1. MoCl5* → MoCl4* + Cl* on Mo(110) precovered with 8.0 Cl/nm², cell cross-section 1.12 nm^2: rev-vdW-DF2 (remark: the barrier may be too high, as the path starts above the reactants' lowest state; the layer rearranges into a higher form than its reference, and a lower one may exist; the barrier may be too low, as DFT didn't follow the whole path) r(Mo···Cl) of the scissile bond in the transition structure 3.05 Å, magnitude of the TS imaginary frequency with the slab atoms held fixed 18 cm⁻¹, Q_ads^TS (Bader, net) -0.90 e, ZPE correction to Ea,fwd -0.01 eV
2. MoOCl4(a) → MoOCl3(a) + Cl(a) on Si-terminated t-MoSi2(112) predosed to a coverage of 12.1 O atoms/nm², cell cross-section 1.24 nm^2: rev-vdW-DF2 (remark: the layer has a lower arrangement that the search missed; the surface itself rearranges; may include a further rebuilding of the surface) r(Mo···Cl) of the scissile bond in the transition structure 3.48 Å, magnitude of the TS imaginary frequency with the slab atoms held fixed 21 cm⁻¹, Q_ads^TS (Bader, net) -1.24 e, ZPE correction to Ea,fwd -0.01 eV
3. the reaction MoOCl2* → MoOCl* + Cl* on Si-terminated Mo5Si3(110): rev-vdW-DF2 (remark: the barrier may be too low, as DFT didn't follow the whole path; the saddle is mainly another motion than the bond's breaking) r(Mo···Cl) of the scissile bond in the transition structure 3.90 Å, magnitude of the TS imaginary frequency with the slab atoms held fixed 43 cm⁻¹, Q_ads^TS (Bader, net) -1.38 e, ZPE correction to Ea,fwd -0.03 eV